Calculated properties

* Bi1 Na1 S4 Sn1 [Pnma]: r2SCAN meta-GGA V/N 23.5 Å3/atom
* ZrS3 [P21/m]: DD-r2SCANH with spin-orbit coupling calculated energy band gap 2.26 eV; vs measured: optical gap 2.17 eV (monoclinic, single crystal, optical transmission)
* F3 P1 Sr3 [Pm-3m]: r2SCAN+rVV10 total magnetic moment per atom 0.00 μ_B/atom
* Sr2Bi [I4/mmm]: DFT (PBE) formation energy -0.77 eV atom⁻¹
* Lu1 Ni2 P2 Sc1 [P-3m1]: r2SCAN meta-GGA D_calc 7.23 g/cm^3, atomization energy per atom 5.34 eV atom⁻¹, density of states at the Fermi level 0.45 per eV per atom
* Cs4Ag2Te3 [I-4]: r2SCAN meta-GGA V/N 45.2 Å3/atom
* P2 Te3 [P2_1], NSP calculation: r2SCAN+rVV10 D_calc 4.80 g/cm^3, atomization energy per atom 2.78 eV atom⁻¹
* Ho4 In2 O9 [C2/m]: r2SCAN meta-GGA (remark: 4f moments left out) total magnetic moment per atom 0.00 μ_B/atom
* As2 In1 Li1 Sr1 [I-4m2]: HSE06 hybrid DFT calculated energy band gap 0.66 eV
* Mn2FeCl6 [P42/mnm]: PBE+U total magnetic moment per atom 0.00 μ_B/atom
* CrMoCl4F2 [P4/m]: PBE+U V/N 22.0 Å3/atom
* Ni1 P1 S1 [P2/c]: r2SCAN meta-GGA calculated energy band gap 0.52 eV